{"formula": "TlInTeSe", "sg": "No. 8", "xc": "hybrid DFT (HSE06)", "calculated band gap [eV]": 1.93}